First-principles data

With DFT (r2SCAN), we obtain for trigonal RbInSiO4 (P31c) an electron band mass of 0.49 m_e.

Calculations on monoclinic Ag2AuGaF6 (C2/m) with DFT (r2SCAN) yield an electron band mass of 0.96 m_e.

With r²SCAN+rVV10, we obtain for cubic Fr2LiPmI6 (Fm-3m) an electron band mass of 1.20 m_e.

With r²SCAN+rVV10, we obtain for monoclinic C3H10I3NO3Pb (C2) an electron band mass of 0.28 m_e.

Calculations on C7H14INaO6 (C2221) with r²SCAN+rVV10 yield an electron band mass of 1.30 m_e.

With r²SCAN+rVV10, we obtain for SrAgScTe3 (P21/m) an electron band mass of 0.52 m_e.

Calculations on monoclinic Li3NpSb2Se6 (C2/m) with DFT (r2SCAN) yield an electron band mass of 0.72 m_e.

With r²SCAN+rVV10, we obtain for Sr2CaSe3 (P-3m1) an electron band mass of 0.39 m_e.

With DFT (r2SCAN), we obtain for CdGaIO6 (P-31c) an electron band mass of 0.33 m_e.

With DFT (r2SCAN), we obtain for triclinic ErCuW2O8 (P-1) an electron band mass of 1.80 m_e.

Calculations on tetragonal K2TlVSe4 (I-42m) with r²SCAN+rVV10 yield an electron band mass of 1.40 m_e.

With DFT (r2SCAN), we obtain for tetragonal MgGaRhO4 (P4_122) an electron band mass of 0.87 m_e.